the gas-phase ion-pair formation e⁻ + Ge(GeH3)Cl3 → Ge(GeH3)Cl2⁺ + Cl⁻ + e⁻ | B2GP-PLYP-D3(BJ)//ωB97X-D3(BJ) (remark: not checked against measurements) | minimum energy thermochemically required for the reaction at 0 K: 7.77 eV
gas-phase dissociative ionization e⁻ + GaMe2(OSiMe3) → GaMe(OSiMe3) + CH3⁺ + 2 e⁻ | ωB97M-V//ωB97X-D3(BJ) (remark: not checked against measurements) | minimum energy thermochemically required for the reaction at 0 K: 12.93 eV
gas-phase dissociative ionization e⁻ + AlMe2(Me-amd) → AlMe2⁺ + Me-amd + 2 e⁻, Me-amd: N,N'-dimethylacetamidinato | ωB97M-V//ωB97X-D3(BJ) (remark: not checked against measurements) | minimum energy thermochemically required for the reaction at 0 K: 11.20 eV
Br⁻ + YBr(NH2)⁺ ion-pair channel of gas-phase YBr2(NH2) under electron impact | ωB97M-V//ωB97X-D3(BJ) (remark: not checked against measurements) | minimum energy thermochemically required for the reaction at 0 K: 7.47 eV